First-principles data

CuF3 (space group P6_322, #182), neutral Cu vacancy (VCu), 24-atom host supercell by r2SCAN+D3(BJ)-ATM → maximum spin magnetic moment on a single atom 1.117 μB
LiScTi2O6 (space group Pmc2_1, #26), Pb-for-Li substitution (PbLi), substituted fraction x = 1/4 by HLE16 → total spin magnetic moment of the cell 1.001 μB, maximum spin magnetic moment on a single atom 0.230 μB
NiAgAl2 (space group P4/mmm, #123), neutral Ni-on-Al antisite defect (NiAl), 32-atom host supercell by DFT-HSE06 → D(E) averaged from about 0.4 eV below to about 0.4 eV above EF 0.249 states/eV per atom
CaPS3 (space group R-3, #148), 2D sheet, 3-layer stack by SCAN+rVV10 → electron affinity (EA) 3.91 eV
V2MoMn (space group Fm-3m, #225), (110) surface plane, 6.2 Å thick film by PET-OMat-S (machine-learned potential) → surface energy γ 2.83 J m⁻²
BaSn2O3 (space group Pnna, #52), neutral Sn vacancy (VSn), 24-atom host supercell by DFT-HSE06 (remark: doubtful) → calculated largest gap near EF 0.587 eV, total spin magnetic moment of the cell 0.500 μB, maximum spin magnetic moment on a single atom 0.058 μB
TaNbCN (space group P3m1) by HSE12s → D(E) averaged from about 0.4 eV below to about 0.4 eV above EF 0.315 states/eV per atom
AlN (space group R3m, #160) by DFT-HSE06 → length of lattice vector a 3.093 Å, c 37.62 Å
SrAg2Al2 (space group P4/nmm, #129) by BEEF-vdW → D(E) averaged from about 0.4 eV below to about 0.4 eV above EF 0.535 states/eV per atom
La8Zn (space group I4/mmm, #139), (110) surface plane, 22.6 Å thick film by r2SCAN+SOC → workfunction 2.88 eV
A15 V3Au (space group Pm-3n, #223), Li-for-Au substitution (Li_{Au}), substituted fraction x = 1/8 by DFT-PBEsol → D(E) averaged from about 0.4 eV below to about 0.4 eV above EF 1.329 states/eV per atom
zinc-blende BePo, (110) surface plane, 10.3 Å thick film by DFT-HSE06 → ionization energy 5.14 eV
Cd4Zn2Se3STe2 (space group Cm, #8) by DFT-HSE06 (remark: doubtful: it includes the strain energy of another functional's geometry) → mixing enthalpy with respect to P3m1 Cd2ZnS2Te and P3m1 Cd2ZnSe2Te 8.084 meV atom⁻¹
Ca2Y4Ag3 (space group Amm2, #38) by PET-OMat-S (machine-learned potential) → maximum zone-centre vibrational frequency of the computational cell 210.6 cm-1, mixing enthalpy with respect to P-62m Ca2Ag and P-62m Y2Ag 68.66 meV atom⁻¹
SnGe3O8 (space group Pmmm), P substituting for O (site 3 of 4), 1 in 32 by DFT-r2SCAN → length of lattice vector a 3.019 Å, b 6.464 Å, c 6.423 Å, mean dopant–neighbour distance over the 3 closest atoms 2.093 Å, per-atom volume change ΔV/V0 4.099 %
HgZnSe2 (space group I-42d, #122) by PET-OMat-S (machine-learned potential) → G_VRH 19.97 GPa, polycrystalline Young's modulus (Hill) 52.64 GPa, C11 64.36 GPa, C12 40.80 GPa, C13 40.08 GPa, C33 62.79 GPa
ScAgP2Se6 (space group P-31c, #163), 2D sheet, 2-layer stack by DFT (LDA) → electron affinity (EA) 4.14 eV
Sn6Ge2Te3Se5 (space group I4/mmm, #139) by PET-OMAD-S (machine-learned potential) → G_VRH 20.97 GPa, polycrystalline Young's modulus (Hill) 54.75 GPa, maximum zone-centre vibrational frequency of the computational cell 136.7 cm-1, ν_VRH 0.305
Ti2ZnGe3, slab cut parallel to the (110) plane, approximately 8 Å thick, indexed in the unit cell of the ordered structure by DFT-HSE06 → D(E) averaged from about 0.2 eV below to about 0.2 eV above EF 0.369 states/eV per atom
YAsTe (space group Pnma, #62), (001) surface plane, 8.0 Å thick film by PET-MAD-S 1.6 (machine-learned potential) → surface energy γ 0.75 J m⁻²
Pd3TlH (space group Pm-3m, #221), Pb-for-Tl substitution (PbTl), substituted fraction x = 1/7 by rMS-RPBEl (remark: doubtful: the average over energy may be far from the value at the Fermi level itself, and can even change the other way) → D(E) averaged from about 0.4 eV below to about 0.4 eV above EF 0.138 states/eV per atom
RuCo2Cu (space group P4/mmm, #123) by DFT-PBEsol → D(E) averaged from about 0.4 eV below to about 0.4 eV above EF 1.216 states/eV per atom, spin polarization near EF -29.82 %, maximum spin magnetic moment on a single atom 1.691 μB
Hf2ZrTiTe8, neutral Te vacancy (VTe) (next to 2 Hf and 1 Ti) in a sheet, 36-atom host supercell by AM05 → workfunction 4.68 eV
Nb2Ru (space group P-3m1, #164), neutral Nb vacancy (VNb) (next to 3 Nb and 5 Ru), 54-atom host supercell by DFT-r2SCAN → D(E) averaged from about 0.4 eV below to about 0.4 eV above EF 0.578 states/eV per atom